## 4H-silicon carbide, Si-site vanadium neighboring C-site B, 4H polytype, charge 0, on the C site with 4 Si at 1.89 Å and the Si site with 4 C at 1.88 to 1.89 Å, atom: V with 1 B at 1.94 Å and 3 C at 1.94 Å, part of the defect
PBEsol ΔSCF on r2SCAN geometries results
remark: such values missed their lab check, which had only other elements; less sure, as charge may have moved towards the hole
core-level V 2p binding-energy shift (relative to vanadium (V, which isn't a vacancy) on Si's site at charge +1): -1.05 eV